{"compound": "LaCu2", "space_group": "P6/mmm", "system": "uniaxial strain ε = +2.4% along [0001]", "method": "DFT (PBEsol)", "product of resistivity and electron mean free path in the ab plane [10⁻¹⁶ Ω m²]": 9.602, "out-of-plane (c-axis) ρλ product [10⁻¹⁶ Ω m²]": 16.14, "energy difference ΔE with respect to the unstrained lattice [meV/atom]": 1.866, "uniaxial normal stress (compression negative) [GPa]": 1.104}
{"compound": "ScC2", "space_group": "P6/mmm", "method": "r2SCAN meta-GGA", "product of resistivity and electron mean free path in the ab plane [10⁻¹⁶ Ω m²]": 8.053, "out-of-plane (c-axis) ρλ product [10⁻¹⁶ Ω m²]": 5.755}
{"compound": "Rb", "space_group": "I4/mmm", "method": "r2SCAN meta-GGA", "product of resistivity and electron mean free path in the ab plane [10⁻¹⁶ Ω m²]": 26.42, "out-of-plane (c-axis) ρλ product [10⁻¹⁶ Ω m²]": 26.32, "total energy with respect to the body-centered cubic phase [meV/atom]": -0.20}
{"compound": "hcp Lu", "method": "DFT (PBEsol)", "product of resistivity and electron mean free path in the ab plane [10⁻¹⁶ Ω m²]": 13.49, "out-of-plane (c-axis) ρλ product [10⁻¹⁶ Ω m²]": 5.860}
{"compound": "PtCuAl3", "space_group": "P3m1", "method": "r2SCAN meta-GGA", "product of resistivity and electron mean free path in the ab plane [10⁻¹⁶ Ω m²]": 15.45, "out-of-plane (c-axis) ρλ product [10⁻¹⁶ Ω m²]": 20.42, "Poisson's ratio (Voigt–Reuss–Hill average)": 0.256, "polycrystalline longitudinal sound velocity [km s⁻¹]": 5.779, "vt (polycrystal) [km s⁻¹]": 3.311, "ΘD (elastic) [K]": 440.2}
{"compound": "Cu", "system": "under biaxial strain of -1.6% in the (001) plane", "method": "rVV10", "product of resistivity and electron mean free path in the ab plane [10⁻¹⁶ Ω m²]": 6.819, "out-of-plane (c-axis) ρλ product [10⁻¹⁶ Ω m²]": 6.697, "energy difference ΔE with respect to the unstrained lattice [meV/atom]": 2.757, "mean biaxial stress (tension positive) [GPa]": -2.276}
{"compound": "epsilon-TiH2", "space_group": "I4/mmm", "system": "at 2.5 GPa", "method": "DFT (PBE)", "product of resistivity and electron mean free path in the ab plane [10⁻¹⁶ Ω m²]": 16.27, "out-of-plane (c-axis) ρλ product [10⁻¹⁶ Ω m²]": 14.18}
{"compound": "B1 LaS", "system": "under biaxial strain of -2% in the (001) plane", "method": "DFT (PBEsol)", "product of resistivity and electron mean free path in the ab plane [10⁻¹⁶ Ω m²]": 10.56, "out-of-plane (c-axis) ρλ product [10⁻¹⁶ Ω m²]": 11.42, "energy difference ΔE with respect to the unstrained lattice [meV/atom]": 15.95, "mean biaxial stress (tension positive) [GPa]": -5.516}
{"compound": "β-Sn", "space_group": "I41/amd", "system": "+2.4% biaxial strain in the (001) plane, other dimensions held", "method": "PBE+D3(BJ)", "product of resistivity and electron mean free path in the ab plane [10⁻¹⁶ Ω m²]": 8.067, "out-of-plane (c-axis) ρλ product [10⁻¹⁶ Ω m²]": 9.469, "mean biaxial stress (tension positive) [GPa]": 2.517}
{"compound": "B2 CoAl", "system": "under biaxial strain of +1.5% in the (111) plane", "method": "r2SCAN meta-GGA", "product of resistivity and electron mean free path in the ab plane [10⁻¹⁶ Ω m²]": 19.84, "out-of-plane (c-axis) ρλ product [10⁻¹⁶ Ω m²]": 20.85, "energy difference ΔE with respect to the unstrained lattice [meV/atom]": 7.111, "mean biaxial stress (tension positive) [GPa]": 6.590}
{"compound": "hexagonal close-packed Zr", "method": "DFT (PBEsol)", "product of resistivity and electron mean free path in the ab plane [10⁻¹⁶ Ω m²]": 15.08, "out-of-plane (c-axis) ρλ product [10⁻¹⁶ Ω m²]": 9.155}
{"compound": "ordered In0.5Al0.5P", "space_group": "R-3m", "method": "DFT (PBEsol)", "product of resistivity and electron mean free path in the ab plane [10⁻¹⁶ Ω m²]": 13.46, "out-of-plane (c-axis) ρλ product [10⁻¹⁶ Ω m²]": 9.517}
{"compound": "D022 TiAl3", "system": "uniaxial strain ε = -0.8% along [001]", "method": "DFT (PBEsol)", "product of resistivity and electron mean free path in the ab plane [10⁻¹⁶ Ω m²]": 13.92, "out-of-plane (c-axis) ρλ product [10⁻¹⁶ Ω m²]": 14.90, "energy difference ΔE with respect to the unstrained lattice [meV/atom]": 0.779, "uniaxial normal stress (compression negative) [GPa]": -1.760}
{"compound": "AuPd2Sn", "space_group": "P-6m2", "method": "r2SCAN meta-GGA", "product of resistivity and electron mean free path in the ab plane [10⁻¹⁶ Ω m²]": 17.46, "out-of-plane (c-axis) ρλ product [10⁻¹⁶ Ω m²]": 14.26}
{"compound": "NbAlN2", "space_group": "P3m1", "method": "r2SCAN meta-GGA", "product of resistivity and electron mean free path in the ab plane [10⁻¹⁶ Ω m²]": 18.03, "out-of-plane (c-axis) ρλ product [10⁻¹⁶ Ω m²]": 14.07}
{"compound": "1T-LiTiS2", "space_group": "P-3m1", "method": "DFT (PBE)", "product of resistivity and electron mean free path in the ab plane [10⁻¹⁶ Ω m²]": 10.64, "out-of-plane (c-axis) ρλ product [10⁻¹⁶ Ω m²]": 66.66}
{"compound": "Zr2NbCN2", "space_group": "I4mm", "method": "DFT (PBEsol)", "product of resistivity and electron mean free path in the ab plane [10⁻¹⁶ Ω m²]": 7.040, "out-of-plane (c-axis) ρλ product [10⁻¹⁶ Ω m²]": 20.04, "Poisson's ratio (Voigt–Reuss–Hill average)": 0.245, "polycrystalline longitudinal sound velocity [km s⁻¹]": 8.158, "vt (polycrystal) [km s⁻¹]": 4.742, "ΘD (elastic) [K]": 691.3}
{"compound": "hexagonal close-packed Ti", "system": "(0001) biaxial strain, ε∥ = +1.6%, ε⊥ = 0", "method": "AM05", "product of resistivity and electron mean free path in the ab plane [10⁻¹⁶ Ω m²]": 12.13, "out-of-plane (c-axis) ρλ product [10⁻¹⁶ Ω m²]": 10.40, "energy difference ΔE with respect to the unstrained lattice [meV/atom]": 6.819, "mean biaxial stress (tension positive) [GPa]": 4.074}
{"compound": "NiAs-type SnCu", "space_group": "P63/mmc", "system": "-1% uniaxial strain along [0001]", "method": "DFT (PBEsol)", "product of resistivity and electron mean free path in the ab plane [10⁻¹⁶ Ω m²]": 8.471, "out-of-plane (c-axis) ρλ product [10⁻¹⁶ Ω m²]": 9.991, "energy difference ΔE with respect to the unstrained lattice [meV/atom]": 0.846, "uniaxial normal stress (compression negative) [GPa]": -1.424}
{"compound": "Ba2N", "space_group": "R-3m", "method": "WC", "product of resistivity and electron mean free path in the ab plane [10⁻¹⁶ Ω m²]": 21.24, "out-of-plane (c-axis) ρλ product [10⁻¹⁶ Ω m²]": 198.3}
{"compound": "LaMg2Ge2", "space_group": "P-3m1", "method": "r2SCAN meta-GGA", "product of resistivity and electron mean free path in the ab plane [10⁻¹⁶ Ω m²]": 15.65, "out-of-plane (c-axis) ρλ product [10⁻¹⁶ Ω m²]": 16.31, "Poisson's ratio (Voigt–Reuss–Hill average)": 0.284, "polycrystalline longitudinal sound velocity [km s⁻¹]": 4.679, "vt (polycrystal) [km s⁻¹]": 2.570, "ΘD (elastic) [K]": 291.1}
{"compound": "AlZrC2", "space_group": "R-3m", "method": "r2SCAN meta-GGA", "product of resistivity and electron mean free path in the ab plane [10⁻¹⁶ Ω m²]": 7.531, "out-of-plane (c-axis) ρλ product [10⁻¹⁶ Ω m²]": 9.016}
{"compound": "α-YC2", "method": "r2SCAN meta-GGA", "product of resistivity and electron mean free path in the ab plane [10⁻¹⁶ Ω m²]": 12.44, "out-of-plane (c-axis) ρλ product [10⁻¹⁶ Ω m²]": 8.034}
{"compound": "Li", "space_group": "Im-3m", "system": "under biaxial strain of -1.5% in the (111) plane", "method": "DFT (PBEsol)", "product of resistivity and electron mean free path in the ab plane [10⁻¹⁶ Ω m²]": 9.240, "out-of-plane (c-axis) ρλ product [10⁻¹⁶ Ω m²]": 9.352, "energy difference ΔE with respect to the unstrained lattice [meV/atom]": 0.708, "mean biaxial stress (tension positive) [GPa]": -0.443}